Simulation summary

PBE0-D3(BJ)/SMD//B3LYP-D4 gives the cleavage of the Ga–O bond in the Ga(OH)2(H2O)–OSn(OH)3 cluster (a model of In, Ga, Zn or Sn oxide, e.g. IGZO or ITO) by aqueous H3PO4 (3 additional explicit H₂O, etchant at 1 mol L⁻¹, path starting with binding of the new group at the metal center) (remark: this method missed its lab check; includes the metal's uptake of water; the metal may hold too few waters; forms with a further bridge, which can be much lower, were left out) a ΔG of the product complex vs. separated reactants (25 °C) of -82.5 kJ/mol. DLPNO-CCSD(T)/CBS//B3LYP-D4 plus ωB97M-V/SMD solvation predicts that the aqueous cleavage of the Si-O bond of SiH3-OH by F⁻ (3 further explicit waters, etchant at 1 mol/L, associative path) (remark: this method missed its lab check) has a ΔG of the product complex vs. separated reactants (25 °C) of 82.6 kJ/mol.